Computed values

## Ge5SiN8 (R-3m), neutral O interstitial, 28-atom cell
HSE06@PBE results
calculated widest DOS gap near the Fermi level EF: 2.557 eV
calculated HOMO-LUMO gap: 2.557 eV

## In3GaSe4 (P3m1)
PBE+D3(BJ) results
calculated widest DOS gap near the Fermi level EF: 0.381 eV
calculated HOMO-LUMO gap: 0.381 eV

## Ga2AlP3 (P3m1), S substituting for P (site 3 of 6), 16.7% S
LDA results
remark: doubtful
calculated widest DOS gap near the Fermi level EF: 0.429 eV

## MgZnO2 (R-3m), substitutional In impurity at the Zn site, in-plane biaxial strain of +1%, (0001) orientation (pseudocubic {111}), 1-in-7 substitution
PBEsol results
calculated widest DOS gap near the Fermi level EF: 1.950 eV
calculated HOMO-LUMO gap: 0.000 eV
measured: Mg0.5Zn0.5O (alloy): band gap 4.5 eV (film)

## Mg4GeSiO8 (P3m1)
HSE06@PBE results
calculated widest DOS gap near the Fermi level EF: 5.844 eV
calculated HOMO-LUMO gap: 5.844 eV

## B3P2N (Cmc2_1), substitutional O impurity at the P site, 1/16 substitution
HSE06@PBE results
calculated widest DOS gap near the Fermi level EF: 1.336 eV
calculated HOMO-LUMO gap: 0.869 eV
net spin magnetization integrated over the cell: 0.997 μ_B
maximum site-projected spin moment: 0.107 μ_B

## ScIn3AlN5 (R3m), neutral interstitial O, 30-atom simulation cell
r²SCAN results
calculated widest DOS gap near the Fermi level EF: 0.890 eV
calculated HOMO-LUMO gap: 0.890 eV

## rutile tin(IV) oxide (P4_2/mnm), neutral interstitial O, 24-atom simulation cell
HSE06@PBE results
calculated widest DOS gap near the Fermi level EF: 2.776 eV
calculated HOMO-LUMO gap: 2.776 eV
measured: undoped SnO2 (rutile, P42/mnm): band gap 3.5 eV